First-principles data

| Compound | Symmetry | Functional | Result |
|---|---|---|---|
| cubic AuTi2S4 | Fd-3m, no. 227 | r2SCAN+SOC | μ₀M_spin 0.07 T |
| triclinic C12H8Ag3N3O7 | P-1, no. 2 | r2SCAN+rVV10 | number of electrons in occupied 4d states per Ag atom 9.8; Ag 4d-band center vs. VBM (occupied states) -2.37 eV; number of electrons in occupied 2p states per C atom 2.5; C 2p-band center vs. VBM (occupied states) -5.62 eV; number of electrons in occupied 2p states per O atom 4.6; O 2p-band center vs. VBM (occupied states) -4.10 eV |
| Ca2YTcO6 | P21/c | r²SCAN | calculated direct gap E_g^dir 0.15 eV |
| triclinic C16H26Cl2CoN2O2 | P-1, no. 2 | r2SCAN+rVV10 | V_zz(Cl) 6.60 ×10²¹ V/m²; Cl quadrupolar asymmetry parameter η_Q 0.31; Cl NQCC (absolute value) 13.0 MHz; highest Cl NQR frequency 6.63 MHz |